Calculated properties

Formula, Space group, Functional, Strongest infrared line [cm-1], Strongest infrared line's intensity [km/mol], Total infrared intensity [km/mol], Highest polar longitudinal frequency [cm-1]
Ca3Cu2O4Br2, I4/mmm, r2SCAN+rVV10 and HSE06, 617, 2195, 5380, 685
Sr2TaN3, Cmc21, r2SCAN, 656, 1773, 6226, 887